Pt<sub>2</sub>Hf<sub>2</sub>SSe<sub>7</sub> (#156); r2SCAN+rVV10 (remark: doubtful: so small a gap may close between the k-points); calculated bandgap 0.04 eV
ordered InGa0.5Al0.5O3 (Cm); PBE; calculated bandgap 1.94 eV